{"compound": "monoclinic AgBO₂", "space_group": "C2/m, no. 12", "method": "r2SCAN+rVV10", "minimum nearest-neighbour distance for Ag [Å]": 2.162}